Computed values

With r2SCAN meta-GGA, we obtain for a Ge dangling bond (backed by three Ge) with added H near the interface of GeO2 on Ge(001) (1.5 Å into the Ge from interface 2) (remark: one site in one model; a lower structure may be missing; not checked against measurements) a binding energy (positive = bound) relative to interstitial H located 6.3 Å into the Ge, with the Fermi level at the Ge valence band maximum of 1.98 eV, a hydrogen binding energy relative to its interstitial position 6.3 Å into the germanium (Fermi energy at the centre of the Ge band gap, positive if favourable) of 1.98 eV and a binding energy relative to interstitial H at a depth of 6.3 Å in the Ge (positive if bound) with the Fermi level at the Ge conduction band minimum of 1.78 eV.